## overall reaction Ru(CH2CHCHCH2)(CO)3(g) + (3/4) CH3CH(CH3)OH(g) → Ru(s) + (3/4) CH3C(CH2)OH(g) + (1/4) CH2CHCHCH2(g) + 3 CH2CO(g)
ωB97M(2) with measured sublimation enthalpies results
remark: the same calculation in ωB97M-V missed its lab check
reaction enthalpy at 298 K: 4.05 eV